Au2NiSn (P4/nmm) by HSE12 (remark: doubtful: it relaxed to a cell whose proportions differ from the given one's by over 8%) => density of states within about 0.2 eV of the Fermi level 0.273 states/eV per atom
CdHgZn4O6 (P3m1) by DFT (LDA) => computed band gap 0.00 eV
LiCdInTe$_{2}$Se (P1), P1 site ordering, fraction of unlike pairs = 56% by hybrid DFT (HSE06) => formation energy -0.77 eV/atom
GdPtSi (I41md) by MACE-MPA-0 (machine-learned potential) => volume 20.7 Å³/atom
C40 titanium disilicide (P6$_{2}$22) by WC => density of states within about 0.2 eV of the Fermi level 0.399 states/eV per atom
La2Si2O7 (C2/m) by DFT (r2SCAN) => computed band gap 5.13 eV
ordered ScLiTe$_{1.75}$Se$_{0.25}$ (R3m) by GW (G0W0 from r²SCAN) => computed smallest direct gap 1.736 eV
silicon monotelluride (SiTe) (Cmc2$_{1}$), uniaxially strained by -0.75% along [001] by rev-vdW-DF2 => mean electron effective mass 0.20 m_e
MgAl$_{2}$GeN$_{4}$ (I$\bar{4}$2m) by SG4 => static dielectric constant 8.8
Ag2In2GaSn3 (C222), +2% biaxial strain in the (100) plane, other dimensions held by PET-OMat-S (machine-learned potential) (remark: doubtful: it relaxed to a cell whose proportions differ from the given one's by over 8%) => energy relative to the unstrained cell 5.080 meV/atom, mean in-plane stress, positive in tension 1.645 GPa
GaScO3 (R3m) by DFT (PBEsol) (remark: without LO-TO splitting) => highest zone-center phonon frequency 720 cm-1
layered perovskite Sr$_{2}$VO$_{4}$, (001) biaxial strain, ε = +0.75% by DFT (r2SCAN) => density of states within about 0.2 eV of the Fermi level 0.327 states/eV per atom, spin polarisation near the Fermi level 98.53 %, largest spin moment on one atom 0.998 μB, energy relative to the unstrained cell 1.145 meV/atom, mean in-plane stress, positive in tension 1.765 GPa
Au-Ag compound Au$_{2}$Ag$_{3}$ (R$\bar{3}$m) by SevenNet-l3i5 (machine-learned potential) (remark: without LO-TO splitting) => highest zone-center phonon frequency 144 cm-1
La$_{2}$Y$_{3}$LuO$_{9}$ (lanthanum yttrium lutetium oxide) (P3m1) by hybrid DFT (HSE06) => computed smallest direct gap 5.561 eV
ordered W$_{0.5}$Mo$_{0.5}$Pt (Cmmm) by DFT (r2SCAN) => transverse speed of sound in a polycrystal 2.906 km/s, elastic Debye temperature 388.8 K
Hg$_{5}$ZnSe$_{3}$Te$_{3}$ (P3m1) by DFT (r2SCAN) => volume 31.4 Å³/atom